First-principles data

When gamma-Fe2WO6 is calculated with r²SCAN+U, the lowest optical vibration is 39 cm⁻¹.
We ran r²SCAN+U on V3MoO6 (R3, No. 146) and found that its lowest optical vibration is 205 cm⁻¹.
When orthorhombic dysprosium indate is calculated with r²SCAN+rVV10, the lowest optical vibration is 21 cm⁻¹, the highest vibration at Γ, with the longitudinal shift is 663 cm⁻¹, the total width of the hyperbolic ranges is 484 cm⁻¹ and the lowest polar vibration is 58 cm⁻¹.
We ran r²SCAN+rVV10 on Na2In2GeSe6 (Cc, No. 9) and found that its lowest optical vibration is 26 cm⁻¹ and its highest vibration at Γ, with the longitudinal shift is 306 cm⁻¹.